First-principles data

Q: What does r²SCAN on r²SCAN+rVV10 geometries give for a C atom (in C4H12N, which has no bond to the surface; bonded to 3 H and C; one of 2 alike) of reacted HNEt2 (turned into C4H12N (with H from the slab, with no bond to the surface)) on α-cristobalite SiO2(101) surface with 4.9 single silanol groups per nm² (adsorbed at an areal density of 0.61/nm²) (remark: other products may be lower)?
A: The ground-state Bader charge of C is -0.01 e, the Bader charge on C in the core-hole state, including the charge of the hole is -1.12 e, the Bader electrons gained by the adsorbate upon core-hole creation (overestimates the charge transfer) is 0.06 and the full span of initial-state C 1s XPS shifts within the set of like atoms (highest − lowest) is 0.12 eV.